## Cu2HgSnSeTe3 [Ama2]
HSE06 results
calculated bandgap energy: 0.3 eV

## Mg2La3Sn [Cmmm]
PBEsol results
volume: 30 Å^3/atom

## FeNi2Ge [Fm-3m]
r²SCAN results
total magnetic moment per atom: 0.9 μB per atom

## Sb7O5F11 [C2]
evGW0@r2SCAN results
calculated minimum direct band gap: 5.722 eV

## Cd2Si [Fm-3m]
RPA@r2SCAN results
formation energy per atom: 0.2 eV atom⁻¹

## ordered Mg0.5Cd0.5S0.875Se0.125 [P3m1], cell parameters taken from Mg4Zn4S7Se
HSE06 results
calculated bandgap energy: 3.2 eV

## kotulskite (PdTe) [P63/mmc], +1.5% shear strain between [1-100] and [0001]
v2-sregTM results
DOS near E_F (about ±0.2 eV): 0.494 states/eV per atom
avg. Fermi velocity v_F: 5.703 10⁵ m/s

## SbAgSe2 [R-3m]
WC results
DOS near E_F (about ±0.2 eV): 0.092 states/eV per atom